DFT results

HgMnMg₂Te₄ in P3m1 was studied in PBEsol+SOC (remark: not the ground state), where its net spin moment equals 0.62 μ_B/atom.